Simulation summary

1. PdPtNi₂GeTi (P4mm, no. 99): TPSS (remark: doubtful: the average over energy may be far from the value at the Fermi level itself, and can even change the other way) mean density of states in a window of roughly ±0.4 eV centred on EF 0.501 states/eV per atom
2. Ta₂Mo₃ (R3̄m, no. 166): HSEsol mean density of states in a window of roughly ±0.4 eV centred on EF 0.397 states/eV per atom
3. face-centered cubic Zr: r2SCAN+SOC mean density of states in a window of roughly ±0.4 eV centred on EF 1.403 states/eV per atom
4. BaSr₂Ag₆ (P6/mmm, no. 191), neutral strontium-site vacancy (VSr), supercell of 27 atoms: r2SCAN+D4 mean density of states in a window of roughly ±0.4 eV centred on EF 0.355 states/eV per atom
5. Hf2ZrTaS8 (P2/m), La substituting for Hf (site 1 of 2), 1 in 4: r2SCAN+D3(BJ) mean density of states in a window of roughly ±0.4 eV centred on EF 0.353 states/eV per atom
6. Pd₆CuGa (P4/mmm, no. 123), neutral palladium-site vacancy (VPd) (site 1 of 2), supercell of 32 atoms: HLE17 mean density of states in a window of roughly ±0.4 eV centred on EF 0.716 states/eV per atom
7. IrPdGe₂ (Pmn2₁, no. 31): HSE mean density of states in a window of roughly ±0.4 eV centred on EF 0.144 states/eV per atom
8. Mg3Y2Cu (R-3m), Fe substituting for Cu, 1 in 4: r²SCAN mean density of states in a window of roughly ±0.4 eV centred on EF 0.849 states/eV per atom, spin polarization ratio near the Fermi energy -7.77 %, max. atomic spin moment ms 3.183 Bohr magnetons
9. La₂Fe₂Al₂C (C2/m, no. 12), lutetium atom occupying a lanthanum lattice site (LuLa), substitution level 1/8: HSE mean density of states in a window of roughly ±0.4 eV centred on EF 0.360 states/eV per atom
10. Sr2PdAg3Sb4 (P-4m2): r²SCAN mean density of states in a window of roughly ±0.4 eV centred on EF 0.366 states/eV per atom
11. Sc₄Pt₂Zn (R3̄m, no. 166), zirconium atom occupying a scandium lattice site (ZrSc) (11-fold site), substitution level 1/16: BEEF-vdW mean density of states in a window of roughly ±0.4 eV centred on EF 0.823 states/eV per atom
12. Zr5Te4 (I4/m), Ti substituting for Zr (7-fold site), 1 in 15: BEEF-vdW mean density of states in a window of roughly ±0.4 eV centred on EF 0.708 states/eV per atom